- In2GdLu (Fm-3m): GGA-PBE formation enthalpy -0.4 eV atom⁻¹
- Co2VAsO7 (Cm): PBE+U formation enthalpy -1.8 eV atom⁻¹